Calculations on triclinic Sr12Mn6O23 in P-1, No. 2 with r²SCAN+U yield an E_form of -2.75 eV/atom.
Calculations on monoclinic KY2OsO6 in P21/c, No. 14 with r2SCAN yield an E_form of -2.55 eV/atom.
With r2SCAN, we obtain for orthorhombic DyPtGe in Pnma, No. 62 an E_form of -1.25 eV/atom.
With r2SCAN, we obtain for Ni4Cu4Zn in I4/mmm an E_form of -0.02 eV/atom.
Calculations on LaMn3Ge2 in P63/mmc with r2SCAN yield an E_form of -0.49 eV/atom.
Calculations on tetragonal Hf5Fe4Pt in P4/mmm, No. 123 with r2SCAN yield an E_form of -0.32 eV/atom.
Calculations on tetragonal LaZnAl6 in P4/mmm, No. 123 with r2SCAN yield an E_form of -0.22 eV/atom.
Calculations on orthorhombic MoNiIr2 in Pmmn, No. 59 with r2SCAN yield an E_form of -0.28 eV/atom.
With r2SCAN, we obtain for Sc3Pd2Pt in P-3m1 an E_form of -1.06 eV/atom.
Calculations on CsNaNbF6 in P-31c with r2SCAN yield an E_form of -3.22 eV/atom.
Calculations on orthorhombic Ni2Pt in Pnma, No. 62 with r2SCAN yield an E_form of -0.10 eV/atom.
Calculations on tetragonal Cs2KCr2Cl7 in I4/mmm, No. 139 with r²SCAN+U+rVV10 yield an E_form of -1.84 eV/atom.
With r2SCAN, we obtain for orthorhombic CeRh2Si in Cmcm, No. 63 an E_form of -1.06 eV/atom.
Calculations on rhombohedral NaAgCl3 in R-3c, No. 167 with r2SCAN yield an E_form of -1.13 eV/atom.
Calculations on orthorhombic WRh5 in Amm2, No. 38 with r2SCAN yield an E_form of -0.14 eV/atom.
Calculations on tetragonal NdGdOs2P2O2 in P4mm, No. 99 with r2SCAN yield an E_form of -2.02 eV/atom.
Calculations on Ni7GaSi2 in I4/mmm with r2SCAN yield an E_form of -0.35 eV/atom.
With r2SCAN, we obtain for orthorhombic Na4AuTl in Fmmm, No. 69 an E_form of -0.21 eV/atom.
Calculations on cubic NiRuZnGe in F-43m, No. 216 with r2SCAN yield an E_form of -0.17 eV/atom.
Calculations on hexagonal CsGa3(SeO3)2F6 in P63mc, No. 186 with r2SCAN yield an E_form of -2.13 eV/atom.
With r2SCAN, we obtain for orthorhombic Pd4InSi in Pnma, No. 62 an E_form of -0.62 eV/atom.
With r2SCAN, we obtain for cubic Li2PtSb in F-43m, No. 216 an E_form of -0.73 eV/atom.
With r²SCAN+rVV10, we obtain for LaY2Bi3 in Immm an E_form of -1.18 eV/atom.
Calculations on tetragonal Zn8Al in I4/mmm, No. 139 with r2SCAN yield an E_form of 0.05 eV/atom.